amorphous InGaZnO4 of low density (5.24 g/cm³), O atom (bonded to 2 Ga and 1 Zn at 1.84 to 2.01 Å), defect-free, quenched sample 8 | LAK on r2SCAN geometries (remark: such values missed their lab check; a learned potential made the glass) | nuclear quadrupole coupling constant C_Q of ¹⁷O -4.67 MHz